Computed values

We ran PET-OMAD-S (machine-learned potential) on TlZn2Y2 [P4/mbm, no. 127] and found that its bulk modulus B is 63 GPa.